Zr2Sn3S7Se3 (space group Cm), sheet, 1 layer by TM (remark: doubtful: it includes the strain energy of another functional's geometry) -> formation energy -0.90 eV/atom
Nb8As3P5 (space group Amm2), neutral V_{P} center (site 1 of 4), 32-atom cell, from the pure elements by r2SCAN -> formation energy 4.41 eV
ZrPdSi (zirconium palladium silicide) (space group Pnma), neutral Pd_{Zr} center, 24-atom cell by LDA -> computed gap between filled and empty levels 0.000 eV
CaSb2F12 (space group C2), 2D slab, 2 layers by HSEsol -> computed smallest direct gap 7.320 eV
Cd4SiSe6 (space group Cc), In_{Si} center, 1 in 4 by SevenNet-0+D3(BJ) (machine-learned potential) -> substitution energy 1.05 eV
intermetallic HfTi2Al4 (space group I4/mmm) by MS2 -> density of states within about 0.4 eV of the Fermi level 0.701 states/eV per atom
intermetallic La3InSn3 (1 0 0) surface (space group C2/m), 11.4 Å film by PBEsol -> density of states within about 0.2 eV of the Fermi level 0.849 states/eV per atom
Sc6Au5Ga (space group Cmmm) by HISS -> density of states within about 0.4 eV of the Fermi level 0.401 states/eV per atom
LaBiO3 (lanthanum bismuth oxide) (space group P2_1/c), neutral V_{La} center, 40-atom cell by HSE06 -> computed gap between filled and empty levels 1.048 eV, net spin moment of the cell 1 μB, largest spin moment on one atom 0.243 μB
Be3Hg2Se3Te2 (space group Cm) by PBEsol -> volume 23.2 Å³/atom
BaInTaO5 (barium indium tantalum oxide), (110) thin film, about 11 Å thick (on the ordered crystal's own axes), with Ca for the outermost Ba by HISS -> ionization potential 8.03 eV
α-Ta2C, Cd_{Ta} center, 1 in 18 by HSE06 -> substitution energy 4.13 eV